DFT results

* Pd at the Σ9 (221)[1-10] symmetric tilt grain boundary in fcc Cu, one solute atom per 0.77 nm²: PBEsol (remark: only its sign in r2SCAN was checked against measurements) Rice-Wang change in cleavage work per impurity atom (negative when embrittling), impurity left in place on cleavage 0.01 eV
* Zn solute at the Σ9(221)[11̄0] STGB in bcc Mo, one impurity atom per 0.89 nm²: PBEsol (remark: only its sign in r2SCAN was checked against measurements) Δ(2γ_int) per solute atom in the Rice-Wang model, solute at its most stable site on either fracture surface (negative = embrittling) -0.78 eV
* P solute at the (112̄1)[11̄00] symmetrical tilt grain boundary in hcp Ru, one impurity atom per 0.84 nm²: r2SCAN (remark: only its sign was checked against measurements; the host has moments that may be an artifact) Δ(2γ_int) per solute atom in the Rice-Wang model, solute at its most stable site on either fracture surface (negative = embrittling) -2.23 eV, change in the Griffith work of interfacial separation due to the solute (most stable site on either fracture surface) -0.43 J/m2